Simulation summary

| formula | space group | method | result |
|---|---|---|---|
| Cu3ScO3 | Pnna, orthorhombic | r2SCAN+rVV10 | volumetric mass density 5.68 g/cm3; energy above the lowest-energy combination of other phases 69 meV per atom; cohesion energy 5.27 eV per atom |
| Ca3Al2As4 | C2/c, monoclinic | diffusion Monte Carlo on cohesion (with LDA's fixed nodes) | DMC cohesive energy 3.76 eV per atom |
| Ga2MoSe6 | P1 | r2SCAN+rVV10 | V/N 24.4 Å³/atom |
| Cu4MnTiO6 | Cm, monoclinic | r2SCAN+U | modulus of rigidity 36 GPa; modulus of elasticity 98 GPa |
| Re3IrN | P-6m2, hexagonal | r²SCAN | net magnetization 0.00 Bohr magnetons per atom |
| β-BaCu2S2 | - | r²SCAN | volumetric mass density 5.71 g/cm3; energy above the lowest-energy combination of other phases 19 meV per atom; cohesion energy 4.26 eV per atom |
| BiB4N4 | R-3m, rhombohedral | vdW-DF3-opt2 | volumetric mass density 4.34 g/cm3; electronic DOS g(E_F) 0.099 per eV per atom |
| PdPtAl4 | P4/mmm | r²SCAN | incompressibility 130 GPa |